DFT results

When Zr substituting for Nb (site 2 of 3) in Nb5Cr (Cmmm) (2.22% Zr) is calculated with r²SCAN (remark: doubtful), the density of states within about 0.4 eV of the Fermi level is 1.192 states/eV per atom. When a (001) slab of SnPt₄ (Imma) (slab thickness = 14.7 Å) is calculated with r²SCAN, the mean distance to the nearest neighbour is 2.721 Å, the distance between the film's outermost nuclei is 13.09 Å and the shortest distance between two atoms is 2.674 Å.